Simulation summary

| compound | system | functional | remark | in-plane strain imposed via the basal lattice parameter (positive = tensile) [%] | in-plane misfit strain from the c lattice constant (tensile positive) [%] |
|---|---|---|---|---|---|
| TiO$_2$:Al,H (rutile, 1 Al_Ti + 1 H_i in 8 f.u.) | most stable configuration found, (101)-oriented film pseudomorphic on SnO$_2$, P1 symmetry | r2SCAN+rVV10 | not checked against measurements; for one orientation of the dopants; the film keeps a shear from its dopants' order | 3.68 | 8.79 |
| rutile TiO2 with 2 Ga for Ti and 1 O vacancy in 8 formula units | lowest arrangement found, (110) film clamped to the lattice of SnO2, space group P1 | LDA | not checked against measurements; for one orientation of the dopants; the film keeps a shear from its dopants' order | 3.85 | 8.36 |